{"compound": "TmPaGe2O8", "space_group": "I-4m2", "method": "r²SCAN", "effective mass of electrons [mₑ]": 35.00}
{"compound": "LiRhTiO4", "space_group": "Imma", "method": "r²SCAN", "effective mass of electrons [mₑ]": 2.60}
{"compound": "NaAgTc2O8", "space_group": "P-3m1", "method": "r²SCAN", "effective mass of electrons [mₑ]": 5.80}
{"compound": "C10H12N2O2", "space_group": "P21", "method": "r2SCAN+rVV10", "effective mass of electrons [mₑ]": 16.00}
{"compound": "K2Be5As4", "space_group": "Cmcm", "method": "r²SCAN", "effective mass of electrons [mₑ]": 0.47}
{"compound": "Rb3KCdCl6", "space_group": "R-3c", "method": "r2SCAN+rVV10", "effective mass of electrons [mₑ]": 0.53}
{"compound": "PbPdBr6", "space_group": "C2/c", "method": "r2SCAN+rVV10", "effective mass of electrons [mₑ]": 1.60}
{"compound": "RbIO2Cl2", "space_group": "Cmcm", "method": "r2SCAN+rVV10", "effective mass of electrons [mₑ]": 2.30}
{"compound": "CsAcO2", "space_group": "R-3m", "method": "r²SCAN", "effective mass of electrons [mₑ]": 0.56}
{"compound": "Rb2InWF6", "space_group": "Fm-3m", "method": "r2SCAN+U", "effective mass of electrons [mₑ]": 1.70}
{"compound": "laurionite (Pb(OH)Cl)", "method": "r²SCAN", "effective mass of electrons [mₑ]": 0.96}
{"compound": "LiAcRuH6", "space_group": "P-6m2", "method": "r²SCAN", "effective mass of electrons [mₑ]": 1.20}